Calculated properties

ZrSn$_{2}$PtSe$_{8}$ (No. 10) was studied in r2SCAN+D3(BJ), where its volume equals 25 Å³ per atom.

Within DFT (r2SCAN), YHfPt2 (P4/mmm) is found to have a volume of 20 Å³ per atom.